{"formula": "Ag3LaGa2O6", "sg": "C2/m, No. 12", "case": "under uniaxial strain of -2% in the [100] direction", "xc": "LAK", "calculated electronic band gap [eV]": 1.64}
{"formula": "Cu2Ga2Sn", "sg": "P-3m1, No. 164", "xc": "HSE12", "calculated electronic band gap [eV]": 0.00}
{"formula": "Pt3ZnSb2", "sg": "Cmcm", "xc": "r²SCAN+rVV10+SOC", "calculated electronic band gap [eV]": 0.00}
{"formula": "C26H12S8", "sg": "P-1, No. 2", "case": "at p = 2 GPa", "xc": "HSE06+D3(BJ)", "calculated electronic band gap [eV]": 1.79}
{"formula": "Bi3SbS3Te3", "sg": "Pm", "xc": "DFT-LDA", "calculated electronic band gap [eV]": 0.39}
{"formula": "HfPdCdAl", "sg": "F-43m, No. 216", "xc": "SCAN", "calculated electronic band gap [eV]": 0.00}
{"formula": "MgIr2Ga2", "sg": "P4/mbm, No. 127", "case": "at p = 6 GPa", "xc": "r2SCAN meta-GGA", "calculated electronic band gap [eV]": 0.00}
{"formula": "Ti2Nb2CrN5", "sg": "R-3m, No. 166", "case": "R-3m ordering, 14% unlike pairs", "xc": "HISS", "calculated electronic band gap [eV]": 0.00}